DFT results

Calculations on AuGa$_2$Sb$_3$As$_6$ in P3m1 with rev-vdW-DF2 yield a heat of formation of 0.1 eV/atom.
With PET-OMat-S (machine-learned potential), we obtain for V$_5$Ru$_3$ in P4/mmm (under biaxial strain of +1.5% in the (001) plane) a strain energy E$_s$ of 7.426 meV/atom and an average in-plane stress (tensile positive) of 5.854 GPa.